Simulation summary

bare Ru(0001) versus methylated amorphous SiO2 (a model of SiOCH), with 2.8 Si-CH3 and 1.4 OH per nm², initial uptake of tricarbonyl(2,3-dimethylbutadiene)ruthenium after the inhibitor (dimethylamino)trimethylsilane (100 Pa; a layer with a one-molecule gap in each cell wherever it stays, which leaves SiOCH with none), precursor at 10 Pa by transition-state theory on rev-vdW-DF2//r2SCAN+rVV10 (no better than guessing on published processes) (remark: this method missed its lab check on sticking probabilities; first steps on ideal surfaces, not a film's selectivity; one patch of a glass that a learned potential made; the limits are for a further step that takes 1 s or no time; the slab may have a lower form; this approach missed its lab check on selectivity; uptake on Ru(0001) may be too high; uptake on SiOCH may be too low) → lower bound on log10 of the ratio of uptake rates, Ru(0001) to SiOCH, at 250 °C 12.6, lower bound on log10 of the ratio of uptake rates, Ru(0001) to SiOCH, at 350 °C 11.6, upper limit of the common logarithm of the uptake rate on Ru(0001) divided by that on SiOCH, 250 °C 15.0, upper limit of the common logarithm of the uptake rate on Ru(0001) divided by that on SiOCH, 350 °C 14.0